DFT results

We ran r2SCAN, with a core hole on In4Ge5Se4Br2 (R-3m) (element: Ge) and found that its site-averaged germanium 3d5/2 XPS binding energy calculated with a core hole is 29.47 eV and its largest Ge 3d5/2 core-level shift between any two sites is 2.16 eV.
We ran r2SCAN, with a core hole on In4Ge3Se5I2 (P3m1) (element: Ge) and found that its site-averaged germanium 3d5/2 XPS binding energy calculated with a core hole is 29.51 eV and its largest Ge 3d5/2 core-level shift between any two sites is 1.58 eV.